Within HSE06, a copper-on-magnesium substitution in magnesium monoxide (MgO) in Fm-3m, no. 225 (charge +1, spin 1, about Oh symmetry, nucleus: Cu with 6 O at 2.03 Å, part of the defect and with the most spin) (remark: transition-metal guests' couplings missed their lab check; much of the isotropic part may be the PAW potential's error; the orbital term is left out, and may be large) is found to have a ⁶³Cu A-tensor eigenvalue with the smallest absolute value of -303 MHz, a ⁶³Cu hyperfine A-tensor eigenvalue with the second-largest absolute value of -303 MHz, a largest-magnitude principal value of the ⁶³Cu hyperfine tensor of -303 MHz and a ⁶³Cu Fermi contact term due to core polarisation of -158 MHz.